DFT results

PBEsol gives ordered PtGe0.125Si0.875 in Pm, No. 6 ((100)-plane biaxial strain: -3%) a longest Pt bond length in the first coordination shell of 3.043 Å and a strain along the (100) plane normal of 3.594 %.
PBEsol gives PtNiSi2 in Pmn21 (-0.5% uniaxial strain along [010]) a longest Pt bond length in the first coordination shell of 2.797 Å and a mean lateral strain ε_lat of 0.180 %.
PBE gives NiPtPdMn in Pmmm, No. 47 a longest Pt bond length in the first coordination shell of 2.738 Å.
PBE gives Pt3CoGeSi3 in Pm, No. 6 (at 2 gigapascals) a longest Pt bond length in the first coordination shell of 2.960 Å and a change in cell volume of -1.105 %.
PBEsol predicts that Pt2Mn5Re in Amm2, No. 38 (uniaxial [001] strain of -2.4%) has a longest Pt bond length in the first coordination shell of 2.658 Å and a mean lateral strain ε_lat of 0.647 %.
PBE+D3(BJ) gives VPt2Se6 in C2/m (-1.5% biaxial strain in the (001) plane) a longest Pt bond length in the first coordination shell of 2.544 Å and a strain along the (001) plane normal of 1.790 %.
r²SCAN gives NiPtCo2Ge8 in C2/m, No. 12 ((001)-plane biaxial strain: +0.8%) a longest Pt bond length in the first coordination shell of 2.620 Å and a strain along the (001) plane normal of -0.882 %.
PBEsol gives Pt2CoRh in C2/m, No. 12 (uniaxial [001] strain of -2%) a longest Pt bond length in the first coordination shell of 2.717 Å and a mean lateral strain ε_lat of 0.605 %.
PBEsol gives PtPdSi2 in Pmc21 (+1% biaxial strain in the (001) plane) a longest Pt bond length in the first coordination shell of 2.927 Å and a strain along the (001) plane normal of -0.869 %.
PBEsol gives Al6Ir2Pt in Pmmm, No. 47 ((001)-plane biaxial strain: +0.5%) a longest Pt bond length in the first coordination shell of 2.819 Å and a strain along the (001) plane normal of -0.244 %.
PBEsol gives Ni2Pt2GeSi3 in Pm, No. 6 ((001)-plane biaxial strain: +0.8%) a longest Pt bond length in the first coordination shell of 2.918 Å and a strain along the (001) plane normal of -0.854 %.
r²SCAN gives Pt2GeSi in Pmc21 (+1.5% biaxial strain in the (001) plane) a longest Pt bond length in the first coordination shell of 3.017 Å and a strain along the (001) plane normal of -1.568 %.
LDA predicts that Sn4Pt in Ccce, No. 68 ((001)-plane biaxial strain: +0.75%) has a longest Pt bond length in the first coordination shell of 2.785 Å and a strain along the (001) plane normal of -0.604 %.
PBEsol predicts that Ni3Pt3Fe2 in Pmm2, No. 25 ((001)-plane biaxial strain: +2.4%) has a longest Pt bond length in the first coordination shell of 2.754 Å and a strain along the (001) plane normal of -1.895 %.
LDA predicts that Al6CuPt2Ti3 in Imm2, No. 44 ((010)-plane biaxial strain: +2%) has a longest Pt bond length in the first coordination shell of 2.891 Å and a strain along the (010) plane normal of -1.855 %.
r²SCAN predicts that NiPt2CoGe4 in Pm, No. 6 (uniaxial [100] strain of -1.6%) has a longest Pt bond length in the first coordination shell of 3.048 Å and a mean lateral strain ε_lat of 0.699 %.
PBEsol gives Pt2Si in P-62m (-4.5% biaxial strain in the (0001) plane) (remark: doubtful) a longest Pt bond length in the first coordination shell of 2.886 Å.
PBE gives Au3PtZrLu in Cm, No. 8 (at 16 gigapascals) a longest Pt bond length in the first coordination shell of 2.954 Å and a change in cell volume of -9.091 %.